{"formula": "SiC", "sg": "#156", "case": "uniaxial [11-20] strain of +3%", "xc": "r2SCAN", "lowest zone-center optical phonon frequency (negative if imaginary) [cm⁻¹]": 169.3}
{"formula": "LaAgZnGa2", "sg": "#119", "xc": "r2SCAN", "lowest zone-center optical phonon frequency (negative if imaginary) [cm⁻¹]": 56.83}
{"formula": "PbCdSn2Se4", "sg": "#10", "case": "+1.6% biaxial (001) strain at constant perpendicular cell length", "xc": "r2SCAN", "lowest zone-center optical phonon frequency (negative if imaginary) [cm⁻¹]": -41.75}
{"formula": "AgInRuH6", "sg": "#149", "xc": "PBEsol", "lowest zone-center optical phonon frequency (negative if imaginary) [cm⁻¹]": 62.37}
{"formula": "CsRbPb2STe2", "sg": "#8", "xc": "r2SCAN", "lowest zone-center optical phonon frequency (negative if imaginary) [cm⁻¹]": 20.90, "relative permittivity εr (electronic contribution, averaged over directions)": 6.100, "directionally averaged long-wavelength refractive index": 2.470}
{"formula": "LiGeAs", "sg": "#166", "xc": "r2SCAN+rVV10", "lowest zone-center optical phonon frequency (negative if imaginary) [cm⁻¹]": 60.62}
{"formula": "Rb2AgIrCl6", "sg": "#87", "xc": "PBEsol", "lowest zone-center optical phonon frequency (negative if imaginary) [cm⁻¹]": 36.73}
{"formula": "Sb2O2Se", "sg": "#139", "xc": "PBEsol", "lowest zone-center optical phonon frequency (negative if imaginary) [cm⁻¹]": -50.43}
{"formula": "Mg5S3Se2", "sg": "#8", "case": "under biaxial strain of -1.2% in the (001) plane", "xc": "r2SCAN", "lowest zone-center optical phonon frequency (negative if imaginary) [cm⁻¹]": 67.02, "relative permittivity εr (electronic contribution, averaged over directions)": 3.974, "directionally averaged long-wavelength refractive index": 1.994}
{"formula": "bismuthinite (Bi2S3)", "sg": "#62", "case": "+1.5% biaxial (100) strain at constant perpendicular cell length", "xc": "rVV10", "lowest zone-center optical phonon frequency (negative if imaginary) [cm⁻¹]": 11.19}
{"formula": "Ga4N3Sb", "sg": "#156", "xc": "PET-MAD-S 1.6 (machine-learned potential)", "lowest zone-center optical phonon frequency (negative if imaginary) [cm⁻¹]": 41.32}
{"formula": "Sn4GeTe5", "sg": "#79", "case": "+3.38% shear deformation between [100] and [001]", "xc": "PET-OMat-S (machine-learned potential)", "lowest zone-center optical phonon frequency (negative if imaginary) [cm⁻¹]": 39.18}